Simulation summary

Crystal & Space group & Case & Theory & Remark & Cell spin magnetic moment [μ_B] & Largest local spin magnetic moment μ$_{spin}$ [μ_B] \\
\hline
MoSeTe$_{3}$W & P3m1 & P atom occupying a Se lattice site (PSe), 1/4 substitution & rev-vdW-DF2 & doubtful: the moment doesn't fit the electron count, so bands are partly filled on this k-mesh & 0.555 & 0.067 \\